With HSE06 ΔSCF on r2SCAN+rVV10 geometries, we obtain for a surface Zn atom (bonded to 4 O; 1.3 Å below the adsorbate-free surface's top heavy atom; one of 3 alike) beside reacted AlMe3 (split into C2H6Al (on O) and CH3 (on Zn)) on hydroxylated (0001) slab of wurtzite ZnO (bridging OH: 5.6 nm⁻²) (coverage 0.92 × 10¹⁴ cm⁻²) (remark: its lab check passed, but had no case like this; the slab has an unscreened polarization field; the slab's own field lowers the top's lines by roughly 0.2 eV against the substrate's; other products may be lower) a Zn 2p3/2 chemical shift referenced to the substrate's own Zn 2p3/2 line of 0.37 eV.